Calculated properties

Q: What does ωB97X-D3(BJ) give for gaseous TeO2Cl2⁻ (doublet, anion of: dichlorodioxotellurium)?
A: The ∠O–Te–O is 106 °.